Calculations on Pb3ZrTi2O9 in Cm with LDA yield a length of lattice vector a of 9.913 Å, a length of lattice vector b of 5.567 Å, a length of lattice vector c of 6.896 Å, a theoretical density of 8.315 g/cm^3, a ⟨d$_{NN}$⟩ of 2.002 Å and a conventional unit-cell parameter β of 91.56 °.
Calculations on AlRu$_2$W in Fm$\bar{3}$m, no. 225 (on the lattice of NbRu2Al) with PBE yield a theoretical E$_{gap}$ of 0.00 eV.
Calculations on N$_2$TaTi in P4/mmm, no. 123 (+1% biaxial strain in the (001) plane) with AM05 (remark: doubtful) yield an E$_{strain}$ of 4.458 meV per atom.
Calculations on Si2CGe in Cm (-2.4% uniaxial strain along [100]) with PBEsol yield a DOS within ~0.4 eV of E$_F$ of 0.149 states/eV per atom, an E$_{strain}$ of 5.638 meV per atom and a longitudinal stress in uniaxial tension (+) or compression (−) of -4.955 GPa.
Calculations on rock-salt RbH in Fm-3m with PBEsol yield a directionally averaged hole effective mass (harmonic mean) of 0.828 m0.
With LDA, we obtain for F$_6$InNa$_3$ in Fm$\bar{3}$m, no. 225 (at 5 GPa) (remark: without LO-TO splitting) a highest Γ-point phonon frequency of 628 1/cm.
With PBEsol, we obtain for Ni3Ag3Sn2 in Pm a length of lattice vector a of 5.224 Å, a length of lattice vector b of 4.333 Å, a length of lattice vector c of 5.447 Å, a theoretical density of 9.941 g/cm^3, a ⟨d$_{NN}$⟩ of 2.588 Å and a conventional unit-cell parameter β of 93.11 °.
With GLLB-SC, we obtain for Cd$_2$F$_6$Hg in P$\bar{3}$m1, no. 164 (-3% biaxial strain in the (0001) plane) a theoretical E$_{gap}$ of 4.31 eV.